(010) CeRuSn surface [C2/m], 9.5 Å film by r2SCAN+rVV10 -> density of states within about 0.2 eV of the Fermi level 0.915 states/eV per atom
Co₂NiSi₃, (11-20) film, about 8 Å thick ({110} on the underlying cubic axes) by HSE03+SOC -> density of states within about 0.2 eV of the Fermi level 0.435 states/eV per atom
Ti3Nb2Ru5 [P4/mmm] by HSE06 -> density of states within about 0.2 eV of the Fermi level 0.381 states/eV per atom
Ga₄BP₄Sb [R3m] by LDA -> density of states within about 0.2 eV of the Fermi level 0.103 states/eV per atom
(112̄0) HfZrBiSb surface [P3̄m1], 10.3 Å film by BEEF-vdW -> density of states within about 0.2 eV of the Fermi level 0.692 states/eV per atom
HfTiTe₄ [P2/m], sheet, 1 layer by HSE06+D3(BJ) (remark: doubtful) -> density of states within about 0.2 eV of the Fermi level 0.201 states/eV per atom
(001) Sc₂SbS surface [Pnma], 6.5 Å film by SCAN+rVV10 -> density of states within about 0.2 eV of the Fermi level 1.248 states/eV per atom
(112̄0) PtNi₃ surface [R3̄m], 5.2 Å film by HSE06 -> density of states within about 0.2 eV of the Fermi level 0.328 states/eV per atom, spin polarisation near the Fermi level -13.02 %, largest spin moment on one atom 1.181 μB
CaNi2Ga2, (100) film, about 8 Å thick by HSE06 -> density of states within about 0.2 eV of the Fermi level 0.432 states/eV per atom
(311) L12 Pt₃Sn surface, 7.2 Å film by r2SCAN+D3(BJ)-ATM+SOC -> density of states within about 0.2 eV of the Fermi level 0.631 states/eV per atom
(100) Ru₄NiSi₅ surface [C2/m], 17.6 Å film by HSE06 -> density of states within about 0.2 eV of the Fermi level 0.317 states/eV per atom
Ti4AlSnC2 [P-6m2], (11-20) surface, 7.7 Å film by HSE12s -> density of states within about 0.2 eV of the Fermi level 0.473 states/eV per atom